Within LAK on r²SCAN geometries, a Ga atom (bonded to 4 O at 1.80 to 1.95 Å) in InGaZnO4 in a low-density amorphous state at 4.75 g/cm³ (defect-free, quenched sample 4) (remark: such values missed their lab check; a learned potential made the glass) is found to have a C_Q(⁷¹Ga) of -23.2 MHz.